Formula	Case	Method	Remark	Result
amorphous Al2SiO5	one Kr atom, at one cell's bottleneck, in a ring of 3 Al, 3 Si and 6 O atoms, centred 2.19 Å from the nearest atom of the undisturbed glass, closest contact Kr to O 2.56 Å	rev-vdW-DF2 on r2SCAN+rVV10 geometries	not checked against measurements; a learned potential made the glass; bonds of the glass change	permeation energy barrier ΔE_perm (top of the easiest pathway through the glass, with the free gas as zero) 3.74 eV
TiSi2O6 in non-crystalline form	one HCl molecule, at one cell's bottleneck, in a ring of 3 Ti, 3 Si and 6 O atoms, centred 2.05 Å from the nearest atom of the undisturbed glass, closest contact H to O 2.16 Å	r2SCAN+rVV10	not checked against measurements; a learned potential made the glass; for the intact gas, which may also react with the glass	permeation energy barrier ΔE_perm (top of the easiest pathway through the glass, with the free gas as zero) 1.51 eV; bottleneck energy of the easiest diffusion path through the glass, relative to the most stable site 1.97 eV; ΔE_ZPE for the barrier to permeation 0.08 eV
amorphous MgSiO3	one Ar atom, at one cell's bottleneck, in a ring of 3 Mg, 3 Si and 6 O atoms, centred 2.03 Å from the nearest atom of the undisturbed glass, closest contact Ar to O 2.45 Å	r2SCAN+rVV10	not checked against measurements; a learned potential made the glass; bonds of the glass change; one of the path's saddles is unconfirmed, so the barrier may be too low; a lower path may be missing	permeation energy barrier ΔE_perm (top of the easiest pathway through the glass, with the free gas as zero) 3.11 eV; bottleneck energy of the easiest diffusion path through the glass, relative to the most stable site 2.69 eV; ΔE_ZPE for the barrier to permeation 0.03 eV
SnO2 in non-crystalline form	one H2O molecule	r2SCAN+rVV10	not checked against measurements; a learned potential made the glass; for the intact gas, which may also react with the glass; may be too low, as a cell with no path isn't counted; in some cells the barrier is only a lower bound for its path	barrier to permeation (highest point of the easiest path through the glass, relative to the free gas, median from one cell) 2.49 eV; barrier to permeation with zero-point energy (highest point of the easiest path through the glass, relative to the free gas, median from one cell) 2.60 eV; barrier to diffusion (highest point of the easiest path through the glass, relative to the lowest site, median from one cell) 3.20 eV; barrier to diffusion with zero-point energy (highest point of the easiest path through the glass, relative to the lowest site, median from one cell) 3.20 eV